Compound, System, Theory, Remark, Mean energy of the third-lowest majority-spin Ce f level in the conduction band (above the valence band edge) [eV], Bottom of the third-lowest majority-spin Ce f level in the conduction band (above the valence band edge) [eV], Top of the third-lowest majority-spin Ce f level in the conduction band (above the valence band edge) [eV], Filling of the third-lowest majority-spin Ce f level in the conduction band [%], Share on Ce of the third-lowest majority-spin Ce f level in the conduction band [%]
"MgZnO₂:Ce (space group Pmc2₁) with Ce substituting 6.25% of Zn, [Ce_Zn] = 1.3×10²¹ cm⁻³", "ordered-alloy model without spin-orbit coupling, periodic arrangement of neutral dopant atoms, undoped bulk r2SCAN cell dimensions", TASK on r²SCAN geometries, not checked against measurements, 5.30, 4.99, 5.74, 0.0, 93